Calculated properties

Crystal & Space group & System & Functional & Remark & Result \\
\hline
HfSSe & P3m1 & neutral antisite Se on the S sublattice (SeS), biaxially strained by +1.5% in the (0001) plane, supercell of 27 atoms, pure-element chemical potentials & SevenNet-0+D3(BJ) (machine-learned potential) & - & defect formation energy 0.5 eV \\
CdBiS2Br & C2/m & Sb substituting for S (4-fold site), 1 in 12 & LDA & doubtful: the moment doesn't fit the electron count, so bands are partly filled on this k-mesh & computed widest band gap in the vicinity of the Fermi level 0.941 eV; computed energy gap between occupied and unoccupied states 0.000 eV \\
tetragonal SiS2 & I-42d & (110) surface, 7.6 Å film & PBE & - & specific surface energy 0.6 J/m² \\
AlIn$_{3}$As$_{4}$ & R3m & - & PBE & - & a 4.294 angstrom; unit-cell edge length c 42.11 angstrom \\
GaAlAsSb & R3m & Ge substituting for Al, 1 in 7 & PBE & - & substitution energy E$_{sub}$ 1.3 eV \\
TiSiC$_{2}$(11$\bar{2}$0) slab & P3m1 & 8.1 Å thick film & HSE06 & - & computed band-gap energy 1.8 eV \\
rock-salt nickel monoxide & - & Fe at the Ni position (FeNi), 1-in-16 replacement & PBEsol & not the ground state & density of states within about 0.4 eV of the Fermi energy 0.925 states/eV per atom; spin polarization near the Fermi level -26.77 %; total spin magnetic moment of the cell 22.23 μ_B; largest local spin magnetic moment μ$_{spin}$ 3.646 μ_B \\
InBTeF$_{4}$ & F$\bar{4}$3m & Sb at the Te position (SbTe), 1-in-4 replacement & PET-MAD-S 1.6 (machine-learned potential) & - & substitution energy E$_{sub}$ 0.9 eV \\
Bi$_{4}$Te$_{5}$Se & R3m & - & PET-MAD-S 1.6+D3(BJ) (machine-learned potential) & doubtful: the cell and its end members may not have kept one structure & mixing enthalpy with respect to R$\bar{3}$m Bi$_{2}$Te$_{3}$ and R$\bar{3}$m Bi$_{2}$Se$_{3}$ 8.753 meV/atom \\
Sc & Fm-3m & Zn substituting for Sc, 1 in 27 & PBEsol & doubtful: the k-mesh, or the interpolation on it, may be too coarse & density of states within about 0.4 eV of the Fermi energy 1.754 states/eV per atom \\
Se & P3121 & neutral Se interstitial, 27-atom cell & PBEsol & - & maximum change in position of a host atom 1.355 angstrom \\
HfZr2TaS8 & - & Y substituting for Zr (site 1 of 2) in a sheet, 1 in 4 & r2SCAN & - & substitution energy E$_{sub}$ -0.8 eV \\
AgCa(010) slab & Cmcm & 17.1 Å thick film & PW91 & doubtful: it includes the strain energy of another functional's geometry & specific surface energy 0.5 J/m² \\
stage-2 LiC$_{12}$ & - & sheet, layer count 1 & PBE+D4 & - & work function Φ 3.4 eV \\
TiBi$_{2}$MgO$_{6}$(11$\bar{2}$0) slab & R$\bar{3}$ & 11.3 Å thick film & PBE+rVV10L & - & computed band-gap energy 2.0 eV \\
Ge$_{3}$Si$_{5}$ & R3m & P at the Si position (PSi) (site 2 of 5), 1-in-20 replacement & LDA & - & computed energy gap between occupied and unoccupied states 0.000 eV \\